- double perovskite Ca2CrSbO6(001) slab, outermost layer 2 O, subsurface CrSb, from the bulk band edges: r2SCAN+U ionization potential 5.61 eV
- SrGa2O4 (P21/c), O monovacancy, on the 4e position, fractional coordinates 0.23, 0.75, 0.29: HSE (remark: further charges may be stable) transition level above valence band (+2/0) 2.84 eV, transition level below conduction band (+2/0) 2.10 eV
- LaZnB5O10(10-1) slab (P21/c), outermost layer O, subsurface B (out of BO2), 2 O (out of BO2) and O, from the bulk band edges: HSE ionization potential 8.56 eV
- orthorhombic Sr2ScGaO5, Sc monovacancy: r2SCAN with HSE06 band edges zero phonon line (electron capture at charge -2) 2.76 eV, relaxation energy (electron capture at charge -2) 1.22 eV, mean phonon energy (electron capture at charge -2) 58 meV, lower bound on the Huang Rhys factor (electron capture at charge -2) 20.9, classical barrier to nonradiative capture (electron capture at charge -2) 0.49 eV, emission peak if radiative (electron capture at charge -2) 1.54 eV
- TlNdS2 (R-3m), S monovacancy, Δμ at the growth limit of lowest defect ΔHf: r2SCAN+rVV10 with HSE06 band edges formation energy with Fermi level in mid gap 2.71 eV
- GaP, Sb diffusing interstitially, q = +1: CCSD(T) embedded in RPA+ (remark: The region's orbitals weren't clearly set apart from the rest in both structures, so the two regions may not be alike) migration barrier (in all three dimensions) 1.17 eV
- Sm2BiO2 (I4/mmm), (001) surface, ending in half a plane of Bi over Sm: r²SCAN work function 5.34 eV
- La15GdO24 (C2), (110) surface, ending in LaO2 over La3O4, from the bulk band edges: HSE electron affinity 0.02 eV
- Ca3Cu2Zn2P4(01-13) slab (P-3m1), outermost layer Zn, subsurface P, from the bulk band edges: HSE electron affinity 2.75 eV
- KHfS2F (P21/m), S antisite on the F site: r2SCAN with HSE06 band edges (remark: further charges may be stable) transition level above valence band (+3/+1) 0.19 eV, transition level below conduction band (+3/+1) 2.56 eV, transition level above valence band (+1/-1) 1.68 eV, transition level below conduction band (+1/-1) 1.07 eV
- Ca6Ag3Ge5(010) slab (Cm), outermost layer Ca6Ag3Ge5, subsurface Ca6Ag3Ge5: r²SCAN surface energy 1.05 J/m²
- MgPSeS2 (C2/m), Mg monovacancy, Δμ at the growth limit of lowest defect ΔHf: r2SCAN+rVV10 with HSE06 band edges (remark: further charges may be stable) formation energy with Fermi level at valence band top (charge +2) 1.25 eV, formation energy with Fermi level at valence band top (charge +1) 1.34 eV, formation energy with Fermi level at valence band top (charge 0) 1.91 eV, formation energy with Fermi level at valence band top (charge -1) 2.75 eV, formation energy with Fermi level at valence band top (charge -2) 3.97 eV
- BaS2F10 (C2/c): r2SCAN+rVV10 layer thickness between outermost nuclei 6.43 Å, layer spacing in the crystal 7.88 Å, shortest contact between layers 2.82 Å
- IrPTe (Pbca), As incorporated on the P sublattice, Δμ at the growth limit of lowest defect ΔHf: r2SCAN with HSE06 band edges formation energy with Fermi level in mid gap 0.03 eV
- ZrSi2O6 (C2/c), interstitial Zr: r2SCAN with HSE06 band edges unpaired electrons (charge -2) 0.00
- IrV3O9 (C2/c), Si on V's site, site 8f at 0.12 0.1 0.18: r2SCAN with HSE06 band edges (remark: further charges may be stable) transition level above valence band (0/-1) 0.45 eV, transition level below conduction band (0/-1) 1.22 eV